First-principles data

1. GeGaF5 [C2/c]: GGA-PBEsol enthalpy of formation -2.4 eV/atom
2. Li₆Bi₂SC₄O₁₆ [No. 203]: MACE-MPA-0 (machine-learned potential) enthalpy of formation -1.7 eV/atom
3. Mo₅Ni₆Al [No. 71]: GGA-PBEsol enthalpy of formation -0.1 eV/atom
4. Mn₅Fe₃ [No. 65]: r²SCAN (remark: doubtful) enthalpy of formation 0.2 eV/atom
5. Hf₆ZrTiO₂ [No. 123]: GGA-PBEsol enthalpy of formation -1.1 eV/atom
6. Cu₄Ru₂NiAl₉ [No. 99]: r²SCAN enthalpy of formation -0.4 eV/atom
7. Fe₅Pt₄Ni₄ [No. 87]: BEEF-vdW (remark: doubtful: it includes the strain energy of another functional's geometry) enthalpy of formation -0.1 eV/atom
8. RuPt₂CoGe₂ [No. 187]: MACE-MPA-0 (machine-learned potential) enthalpy of formation -0.1 eV/atom
9. NaIn₂Cl₃ [No. 71]: GGA-PBEsol enthalpy of formation -1.1 eV/atom
10. Ni₁₂AlBi₃ [No. 123]: MS-PBEl (remark: doubtful: it includes the strain energy of another functional's geometry) enthalpy of formation 0.0 eV/atom
11. FeAlGe [No. 131]: TPSS (remark: doubtful: it includes the strain energy of another functional's geometry) enthalpy of formation -0.1 eV/atom
12. NaCdF3 [Pm-3m]: MS-B86bl enthalpy of formation -2.1 eV/atom
13. Ta₂MoGe₂Si₄ [No. 21]: GGA-PBEsol enthalpy of formation -0.5 eV/atom
14. Ni2CuIn [Pmmn]: mBEEF enthalpy of formation -0.1 eV/atom
15. C₆H₄BClF₃AsO₂ [No. 15]: r2SCAN+D3(BJ)-ATM enthalpy of formation -0.7 eV/atom
16. Mn5Fe4Ni [P4/mmm]: GGA-PBEsol enthalpy of formation 0.1 eV/atom
17. MgLuAg2 [P4/mmm]: HSE enthalpy of formation -0.3 eV/atom
18. BeCd₅S₄Te₂ [No. 156]: BEEF-vdW enthalpy of formation -0.6 eV/atom
19. PtWTe4 [R-3m]: r2SCAN+rVV10 enthalpy of formation -0.1 eV/atom
20. Ag₃InGa₂Se₆ [No. 82]: GGA-PBEsol enthalpy of formation -0.4 eV/atom
21. Ti₆NiPt [No. 200]: PET-OMat-S (machine-learned potential) enthalpy of formation -0.4 eV/atom
22. PbVO3 [P21/m], spins ferromagnetic: TM (remark: doubtful: it includes the strain energy of another functional's geometry) enthalpy of formation -2.0 eV/atom
23. LaBiIn₂O₆ [No. 187]: r²SCAN enthalpy of formation -2.2 eV/atom
24. TiPt₄SSe₉ [No. 156]: rev-vdW-DF2 enthalpy of formation -0.5 eV/atom